Calculated properties

## Mg₆Y₂Zr (P6/mmm, #191)
PET-OMat-S (machine-learned potential) results
G_VRH: 27.43 GPa
Young's modulus (Voigt–Reuss–Hill average): 67.83 GPa
elastic tensor component C11: 93.73 GPa
elastic tensor component C12: 21.77 GPa
elastic tensor component C13: 23.18 GPa
elastic tensor component C33: 66.77 GPa

## YPd4Al3 (R-3m), neutral Pd vacancy (14-fold site), 32-atom cell, from the pure elements
r2SCAN results
defect formation energy: 2.0 eV

## CeH₂P₂O₆ (P3̄m1, #164), 2D sheet, number of layers: 2
r²SCAN+D3(BJ) results
cleavage energy: 0.3 J m⁻²

## Zr₄NS (I4₁md, #109), (100)-oriented surface, film 7.9 angstroms in thickness
LDA results
remark: doubtful: it includes the strain energy of another functional's geometry
surface energy γ: 1.8 J m⁻²